Calculations on 90° Shockley partials in cubic germanium (Fd-3m, No. 227) (Burgers vector 1/6⟨112⟩, line along ⟨110⟩, glide plane (111), core structure: glide set, with the single-period reconstruction, dipole array with cores 20 Å apart) with dielectric-dependent r2SCAN hybrid on r2SCAN geometries (remark: the same calculation in HSE06 missed its lab check) yield a highest filled level above the bulk valence band (with a bulk gap of 0.59 eV) of 0.03 eV and a lowest empty level above the bulk valence band (with a bulk gap of 0.59 eV) of 0.46 eV.